First-principles data

* KAgSiO<sub>3</sub> (C2/c, monoclinic): r²SCAN (remark: doubtful) hole effective mass (harmonic mean over directions) 1.379 m_0
* Cs<sub>2</sub>PbSnI<sub>3</sub>Cl<sub>3</sub> (Pmmm, orthorhombic): GGA-PBEsol hole effective mass (harmonic mean over directions) 0.124 m_0
* In<sub>4</sub>Se<sub>3</sub>S (C2/m, monoclinic): r²SCAN+D3(BJ) hole effective mass (harmonic mean over directions) 0.264 m_0
* W2MoS4Se2 (Cm): r²SCAN+D3(BJ) hole effective mass (harmonic mean over directions) 0.739 m_0